- tetragonal Rh1 Si3 Tb1 [I4mm], -1.5% biaxial strain in the (001) plane: PBE density of electronic states g(E) within roughly 0.2 eV on either side of the Fermi level 2.081 states/eV per atom, spin polarization around the Fermi energy -86.98 %, maximum atom-resolved spin moment 5.709 μB, ΔE vs. the undeformed cell 34.75 meV atom⁻¹, average of the two in-plane principal stresses (tension taken as positive) -2.791 GPa
- monoclinic I1 P1 Sn1 [Cm], +3.38% shear strain between [010] and [001]: LDA harmonic mean of the directional hole effective masses 0.615 m_0
- monoclinic C1 N2 Nb1 W2 [Pm]: PET-MAD-S 1.6 (machine-learned potential) formation energy -0.44 eV atom⁻¹
- delafossite CuAlO2 [R-3m]: revPBE theoretical direct gap Eg,dir 2.603 eV